First-principles data

With HSE06 on r2SCAN+rVV10 geometries, we obtain for a vacuum-separated Hf0.5Zr0.5O2 (110) slab containing 4 cation planes and constructed from the non-centrosymmetric orthorhombic structure (space group Pca2_1) (adsorbate-free, polar along c, Hf and Zr ordered in alternate layers) (remark: not checked against measurements; the k-mesh can miss a band edge) an electron affinity from the bulk CBM, averaged over both surfaces of 1.13 eV.
Calculations on a vacuum-separated ZrO2 (010) slab containing 8 cation planes and constructed from the non-centrosymmetric orthorhombic structure (space group Pca2_1) (bulk P along [001], 2 surface oxygen per face per 27 Å² cell replaced, each by 2 fluorine atoms) with HSE06 on r2SCAN+rVV10 geometries (remark: not checked against measurements; the k-mesh can miss a band edge) yield an electron affinity from the bulk CBM, averaged over both surfaces of 3.15 eV.
Calculations on a free-standing (101) film of 8 cation layers cut from polar orthorhombic (Pca21) HfO2 (polar axis c, with 4 H2O taken up on each face per 36 Å² cell) with r2SCAN+rVV10 (remark: not checked against measurements; it may have no barrier to the lower form; some molecules are loosely bound and turn easily; sensitive to the arrangement of H; only metastable; the k-mesh can miss a band edge) yield a depth of the bulk conduction band minimum below the vacuum level of the positive polar face of 0.56 eV and a χ (bulk CBM, P⁻ surface) of 2.81 eV.